Calculated properties

formula	space group	case	method	remark	result
Hg6Zn3TeS5Se3	P1	close pair	r²SCAN+rVV10	doubtful: the reference from which the result counts may be unsound	pair binding energy (negative = bound) -0.131 eV
SrMgPd4Sn2	R-3m	(11-20) surface, 4.5 Å film	r2SCAN meta-GGA	-	average distance from each atom to its closest neighbor 2.696 Å; extent of the slab's atomic coordinates along the surface normal 2.379 Å; shortest interatomic distance 2.604 Å
MnRh2S4	I4_1/amd, no. 141	Pt-for-Rh substitution, 1 in 8	MACE-MPA-0 (machine-learned potential)	-	ΔE_sub 0.44 eV
HfCo3Al2	P-3m1	neutral Co vacancy (next to 4 Al and 4 Hf), 36-atom cell, from the pure elements	r2SCAN meta-GGA	doubtful	defect formation energy 0.94 eV
Y5SnTe4	I4/m	-	r2SCAN meta-GGA	-	density of states within about 0.4 eV of the Fermi energy 0.463 states/eV per atom
Cs2LiFeCl6(1 1 0) surface	Fm-3m, no. 225	14.1 Å film	MS-PBEl	not the ground state; doubtful: it includes the strain energy of another functional's geometry	surface formation energy 0.08 J/m2
Sc2S3(0 1 0) surface	C2/c, no. 15	5.4 Å film	DFT (PBEsol)	-	E_vac − E_CBM 3.82 eV
Ta3W12Mo	C2/m	Bi substituting for W (site 5 of 6), 1 in 36	HSE06 hybrid DFT	-	density of states within about 0.4 eV of the Fermi energy 0.299 states/eV per atom
ordered In0.25Ga0.75P0.5As0.5(0 1 0) surface	Cm, no. 8	10.0 Å film	BLYP+D3	-	ionization potential (IP) 4.76 eV
Sc3RhNi2Sn3	-	slab cut parallel to the (10-10) plane, about 13 Å thick (on the ordered crystal's own axes), with Y for the outermost Sc	r2SCAN meta-GGA	-	density of states within about 0.2 eV of the Fermi energy 0.590 states/eV per atom
ordered Ta7W0.5Mo0.5	P4/mmm, no. 123	neutral W antisite on the Ta site (site 4 of 5), 32-atom cell	vdW-DF	-	density of states within about 0.4 eV of the Fermi energy 1.182 states/eV per atom
Ti6ZnTe2(10-10) surface	P-62m, no. 189	18.3 Å film	HSE06 hybrid DFT	-	calculated energy gap 0.00 eV